crystal, space group, case, functional, result
ordered BaZr0.5Ti0.5O3, P4/mmm, +2% biaxial strain parallel to (110), DFT (PBE), strain-induced change in total energy 10.29 meV per atom; mean biaxial stress (tension positive) 5.840 GPa
wurtzite MgO, -, uniaxially strained by -2.4% along [1-100], rigid-ion Morse (force field), strain-induced change in total energy 1.558 meV per atom; tension-positive uniaxial stress -1.702 GPa